{"formula": "triclinic C₁₄H₁₈Cl₂N₂Pd", "sg": "P1̄", "xc": "r2SCAN+rVV10", "magnitude of e²qQ/h at the Cl site [MHz]": 36.3, "highest NQR transition frequency for Cl [MHz]": 18.2}
{"formula": "NiCuAl", "sg": "P63/mmc", "xc": "r²SCAN", "magnitude of e²qQ/h at the Cu site [MHz]": 12.3, "highest NQR transition frequency for Cu [MHz]": 6.15, "electric field gradient V_zz at Al [×10²¹ V/m²]": 1.22, "EFG asymmetry parameter η at the Al site": 0.00, "magnitude of e²qQ/h at the Al site [MHz]": 4.34, "highest NQR transition frequency for Al [MHz]": 1.30}
{"formula": "trigonal NiGeSbO₆", "sg": "P3̄1c", "xc": "r2SCAN+U", "magnitude of e²qQ/h at the Ge site [MHz]": 18.2, "highest NQR transition frequency for Ge [MHz]": 2.94, "electric field gradient V_zz at Sb [×10²¹ V/m²]": 7.71, "EFG asymmetry parameter η at the Sb site": 0.96, "magnitude of e²qQ/h at the Sb site [MHz]": 101, "highest NQR transition frequency for Sb [MHz]": 27.0}
{"formula": "orthorhombic LaMgAg₂", "sg": "Amm2", "xc": "r²SCAN", "magnitude of e²qQ/h at the La site [MHz]": 9.84, "highest NQR transition frequency for La [MHz]": 2.05}